Computed values

formula & case & theory & remark & quadrupole coupling C_Q of ¹⁷O [MHz] \\
\hline
low-density a-InGaZnO$_4$ (ρ = 5.53 g/cm³) & O atom (bonded to 3 In at 2.11 to 2.13 Å), defect-free, melt-quenched sample 7 & r2SCAN with semicore states & such values missed their lab check; a learned potential made the glass & 5.34 \\